Simulation summary

According to PBE+D3(BJ), a sheet of ZrS2 (two layers, parallel, S over S) has an electron affinity χ of 5.4 eV.
At the HSE06@PBE level, a sheet of InGaSSe (two layers, turned 180°, Se over a hollow) shows an electron affinity χ of 4.4 eV.
At the DFT-r2SCAN level, a two-dimensional crystal of MoSSe (2L, θ = 180°, Se atop S) (remark: doubtful) shows an electron affinity χ of 5.1 eV.
At the BLYP level, a two-dimensional crystal of WSeTe (bilayer, 0° twist, Te atop Se) (remark: doubtful) shows an electron affinity χ of 4.4 eV.
At the DFT (LDA) level, a two-dimensional crystal of Bi2Se2Te (bilayer, 0° twist, Se atop Bi) shows an electron affinity χ of 5.0 eV.
At the DFT-r2SCAN level, a two-dimensional crystal of SnSe2 shows an electron affinity χ of 5.2 eV.
According to PBE+D3(BJ), a sheet of BiSbSeTe2 (remark: doubtful) has an electron affinity χ of 4.7 eV.
At the PBE+D3(BJ) level, a two-dimensional crystal of MoSe2 (bilayer, one layer rotated by 180°, Se at the hollow site) shows an electron affinity χ of 3.9 eV.
According to DFT-PBE, a two-dimensional crystal of MoS2 (bilayer, 180° twist, S on top of S) has an electron affinity χ of 4.1 eV.
At the PBE+D3(BJ) level, a sheet of AsSbSe2Te (remark: doubtful) shows an electron affinity χ of 4.6 eV.
According to PBE+D3(BJ), a two-dimensional crystal of PtSSe (bilayer, 180° twist, Se on top of Se) (remark: doubtful) has an electron affinity χ of 5.2 eV.
At the SCAN level, a two-dimensional crystal of InBiSeTe2 (remark: doubtful) shows an electron affinity χ of 4.9 eV.
At the DFT (LDA) level, a two-dimensional crystal of WSSe (2L, θ = 180°, Se atop S) (remark: doubtful) shows an electron affinity χ of 4.8 eV.
At the DFT-HSE06 level, a two-dimensional crystal of BiSbSe2Te (bilayer, 0° twist, Se atop Se) (remark: doubtful: the result may have an error that comes from the set-up or the analysis) shows an electron affinity χ of 4.7 eV.
According to DFT-HSE06, a two-dimensional crystal of Bi2SeTe2 has an electron affinity χ of 4.3 eV.
According to HSEsol, a two-dimensional crystal of ScInSTe2 (bilayer, 0° twist, S atop In) (remark: doubtful) has an electron affinity χ of 4.6 eV.
According to PBE+D3, a two-dimensional crystal of InSe has an electron affinity χ of 4.3 eV.
At the DFT-r2SCAN level, a two-dimensional crystal of PtS2 shows an electron affinity χ of 4.6 eV.
At the LDA+U level, a two-dimensional crystal of CoO2 (bilayer, 0° twist, O atop Co) shows an electron affinity χ of 7.7 eV.
According to PBEsol+D3, a two-dimensional crystal of Ga2SeS (2L, θ = 180°, S atop Ga) (remark: doubtful) has an electron affinity χ of 3.6 eV.
At the PBE+D3(BJ) level, a two-dimensional crystal of WS2 (bilayer, 180° twist, S on top of S) shows an electron affinity χ of 3.9 eV.
At the PBEsol+D3 level, a two-dimensional crystal of BiSbSe3 (remark: doubtful) shows an electron affinity χ of 5.0 eV.
According to rev-vdW-DF2, a two-dimensional crystal of PbBr2 (double layer, interlayer rotation 180°, Br over a subsurface Br site) has an electron affinity χ of 4.5 eV.
According to HSE06@PBE, a two-dimensional crystal of GaInSeTe (2L, θ = 0°, Se-over-hollow registry) (remark: doubtful) has an electron affinity χ of 3.5 eV.